Formula	Symmetry	System	Theory	Remark	Result	observed
BeCdSe2	Pmn2_1	gold atom occupying a beryllium lattice site, 1 out of 8	HSE06	doubtful: it includes the strain energy of another functional's geometry	substitution energy 2.8 eV	-
Pt2Ag	P-3m1	(11-20) slab, 12.4 Å thick film	HISS	-	work function 4.8 eV	-
V6GeSb	Pm-3	neutral germanium-site vacancy, supercell size: 32 atoms	HSE06	-	density of states within about 0.4 eV of the Fermi level 0.686 states/eV per atom	-
CaTiO3	Imma	S substituting for O (4-fold site), 1 in 24	HSE06	-	calculated widest gap near the Fermi level 3.150 eV; calculated gap between filled and empty levels 3.150 eV	undoped CaTiO3 (Pnma): band gap = 3.5 eV (powder)
TaTiV3Cu	R3m	-	PBEsol	-	volume 14 Å³ per atom	-
NbTi2C3	P-3m1	(10-10) slab, 8.0 Å thick film	HSE12	-	density of states within about 0.2 eV of the Fermi level 0.178 states/eV per atom	-
Cu3AsS4	P-43m	Li substituting for As, 1 in 8	PBEsol	-	density of states within about 0.4 eV of the Fermi level 0.460 states/eV per atom	-
K2SrPbGe2O7	P3	-	PBEsol	-	energy of formation -1.9 eV per atom	-
delafossite CuScO2	R-3m	-	PBEsol	-	shear modulus (Hill average) 47.19 GPa; Young's modulus (Hill average) 128.1 GPa; elastic constant C11 218.4 GPa; elastic constant C12 72.17 GPa; elastic constant C13 109.0 GPa; elastic constant C33 393.2 GPa	-
Ti4AlSiC2	P-6m2	-	PBEsol	-	bulk modulus 159 GPa	-
Sr2AgGa4Ge3	C222	silicon atom occupying a gallium lattice site (site 2 of 3), 1 out of 12	r2SCAN	-	density of states within about 0.4 eV of the Fermi level 0.302 states/eV per atom	-
BaSr2Ag3O6	C2/m	-	HSE06	-	transverse speed of sound in a polycrystal 2.750 km/s; elastic Debye temperature 365.9 K	-
WPt14Pd	P4/mmm	neutral Pt vacancy (site 4 of 5), 32-atom cell, from the pure elements	r2SCAN	-	defect formation energy 1.0 eV	-
SrMgPd5P2	P4/mmm	neutral Mg-on-P antisite, 36-atom cell, from the pure elements	r2SCAN	-	defect formation energy 1.5 eV	-
GeP	-	neutral antisite phosphorus on the germanium sublattice in a sheet, supercell size: 48 atoms	PBEsol	-	work function 4.3 eV	-
Mo3Ir	Pm-3n	-	rev-vdW-DF2	-	density of states within about 0.4 eV of the Fermi level 1.123 states/eV per atom	-
SrCaAg3	Cmcm	(010) slab, 13.9 Å thick film	v2-sregTM	-	work function 3.0 eV	-
FrLuSe2	-	(11-20) film, film thickness ~8 Å, plane indexed on the ordered lattice, Tl replacing the outermost Fr atoms	BEEF-vdW	-	electron affinity 3.7 eV	-
LiBeAs	P63mc	(11-20) surface, 7.7 Å film	HSE06	-	calculated smallest direct gap 1.758 eV	-
Sb2Se3	P2_1/m	(010) slab, 4.0 Å thick film	PBEsol	-	surface energy 0.2 J/m²	-
Fe4PdNi5	Pmmm	-	r2SCAN	-	longitudinal speed of sound in a polycrystal 5.784 km/s; transverse speed of sound in a polycrystal 2.985 km/s; elastic Debye temperature 440.1 K	-
Rb4Al2InGa3	Cm	-	r2SCAN	doubtful: the gap is so narrow that the bands may be inverted	hole mass (harmonic mean over directions) 1.061 m_e	-
Zr2Rh2In	P4/mbm	(100) slab, 11.2 Å thick film	HSE06	-	density of states within about 0.2 eV of the Fermi level 0.399 states/eV per atom	-
CrB2	R-3m	(11-20) slab, 5.8 Å thick film	r²SCAN+SOC	doubtful: it includes the strain energy of another functional's geometry	surface energy 3.2 J/m²	-
Ge3Si2C	P3m1	gallium atom occupying a silicon lattice site (site 1 of 2), 1 out of 18	r2SCAN	-	density of states within about 0.4 eV of the Fermi level 0.070 states/eV per atom	-
TaWIr3Co3	Amm2	-	LDA	-	largest spin moment on one atom 0.000 μB	-
NiAs-type TiSe	-	gallium atom occupying a titanium lattice site, 1 out of 18	r2SCAN	-	lattice constant a 3.481 Å; lattice constant c 6.704 Å; mean distance from the doped site to its 6 nearest neighbours 2.679 Å; change in volume per atom 2.511 %	-
W8Ir8MnCo15	Cm	-	r2SCAN	-	density of states within about 0.4 eV of the Fermi level 0.569 states/eV per atom; spin polarisation near the Fermi level 0.45 %; largest spin moment on one atom 3.203 μB	-
PtNiC6N6	Fm-3m	neutral N vacancy, 28-atom cell	MGGAC	-	net spin moment of the cell 4.994 μB; largest spin moment on one atom 1.732 μB	-
La3PAs2	Immm	-	PBEsol	-	lowest optical phonon at the zone centre (negative if imaginary) 95.18 cm⁻¹	-
NbS2Br2	C2/m	sheet, 1 layer thick	rVV10	-	ionization potential 5.7 eV	-
Sr2PdIn2Sn4	I4/mmm	neutral Pd interstitial, 36-atom cell, from the pure elements	BEEF-vdW	doubtful: it includes the strain energy of another functional's geometry	defect formation energy 0.2 eV	-